First-principles data

[r2SCAN shifted to the HSE06 gap] AgIn(SO4)2 in R-3: n(0) = 1.71, high-frequency dielectric constant ε_∞ = 2.93, RI at 589 nm = 1.73, Δn (long-wavelength limit) = 0.017, birefringence (λ = 589 nm) = 0.019, Abbe number = 66
[r2SCAN] YHf2Ga2 in P4/mbm: spectral reflectance R(λ) at 450 nm = 40 %, spectral reflectance R(λ) at 550 nm = 42 %, spectral reflectance R(λ) at 633 nm = 46 %, spectral reflectance R(λ) at 650 nm = 47 %
[r2SCAN] Co2Al2Si in P-3m1: cell volume per atom = 13 Å^3/atom
[r2SCAN] Pb2EuAl3O8 in Pn-3m: E_hull = 16 meV/atom, cohesive energy = 5.65 eV per atom, volumetric mass density = 6.02 g/cc, ΔE_f with SOC = -2.664 eV per atom
[r2SCAN] Ti5Pd6Cu in Immm: cell volume per atom = 15 Å^3/atom
[r2SCAN+rVV10] Na2BeSnCl6 in R3: nearest-neighbour bond length d(Be–Cl) = 1.93 angstrom, nearest-neighbour bond length d(Sn–Cl) = 2.54 angstrom, nearest-neighbour bond length d(Na–Cl) = 2.75 angstrom
[r2SCAN shifted to the HSE06 gap] Y4MnOSe6 in P63mc: direct-transition absorption onset at α = 1 × 10⁴ cm⁻¹ = 2.91 eV, calculated excess of the optical onset over the energy gap = 0.14 eV, direct-transition absorption onset at α = 10 × 10⁴ cm⁻¹ = 3.11 eV, absorption coefficient at 589 nm from direct transitions = 0.00 per μm, limiting efficiency of a 0.5-micrometre-thick solar cell based on the direct absorption spectrum = 5.6 %
[r2SCAN+rVV10] Sr3Ag2Sb3 in Cmcm: electric field gradient (EFG) V_zz at silver nuclei = 4.53 ×10²¹ V/m², η of the EFG at Ag = 0.33
[r2SCAN+rVV10 shifted to the HSE06 gap] Pb4Sb6S13 in C2/m: calculated excess of the optical onset over the energy gap = 0.17 eV, direct-transition absorption onset at α = 10 × 10⁴ cm⁻¹ = 2.20 eV, absorption coefficient at 589 nm from direct transitions = 7.9 per μm, limiting efficiency of a 0.5-micrometre-thick solar cell based on the direct absorption spectrum = 27.8 %
[r2SCAN+rVV10 shifted to the HSE06 gap] RbLiCdS2 in I-4m2: direct-transition absorption onset at α = 1 × 10⁴ cm⁻¹ = 3.16 eV, calculated excess of the optical onset over the energy gap = 0.10 eV, direct-transition absorption onset at α = 10 × 10⁴ cm⁻¹ = 4.02 eV, absorption coefficient at 589 nm from direct transitions = 0.00 per μm, limiting efficiency of a 0.5-micrometre-thick solar cell based on the direct absorption spectrum = 3.2 %
[r2SCAN] Ca2Pt in P-62m: density of states at the Fermi energy including spin-orbit interaction = 0.35 per eV per atom, binding energy per atom relative to free atoms (SOC included) = 3.87 eV per atom
[r2SCAN] TmH2 in Fm-3m: modulus of rigidity (G) = 65.0 GPa, modulus of elasticity in tension = 159 GPa, lateral contraction ratio ν = 0.22, volumetric mass density = 8.77 g/cc, K = 95.0 GPa, universal elastic anisotropy index = 0.51; vs measured: density 8.61 g/cm³ (fluorite)